Computed values

formula; space group; system; theory; result
wurtzite GaN; P63mc; Sn on Ga's site next to interstitial F, charge 0; r²SCAN; "Bader effective charge of an individual Ga atom at a distance of 3.5 Å from the defect center 1.62 e; Bader effective charge of an individual N atom at a distance of 3.7 Å from the defect center -1.62 e; Ga Bader charge averaged over 3 atoms located 4.1 Å from the center of the defect 1.61 e; Ga Bader charge averaged over 2 atoms located 4.8 Å from the center of the defect 1.61 e"
monoclinic Ga2O3; -; Ga_i, charge +3, on the Ga site with 6 O at 1.94 to 2.08 Å, atom: Ga with 4 O at 1.78 to 1.99 Å, part of the defect; r²SCAN; Ga Bader charge q (ground state) 1.85 e
monoclinic InGaZnO4; P2/m, no. 10; Zn_Ga, Ga and Zn ordered in rows, charge -1, atom: Ga with 5 O at 1.86 to 2.02 Å, 3.1 Å from the defect; r²SCAN; "Ga Bader charge q (ground state) 1.93 e; Δq_Bader(Ga) relative to the pristine bulk 0.00 e"